{"compound": "AlHCl adsorbed on the Al/Rh-terminated RhAl(110) surface", "method": "r²SCAN+rVV10//rev-vdW-DF2", "remark": "the same calculation in rev-vdW-DF2 missed its lab check; a bond is so stretched that an adsorbate may be little more than its pieces", "formation energy using bulk aluminum and the gas-phase HCl molecule as references [eV]": -3.27}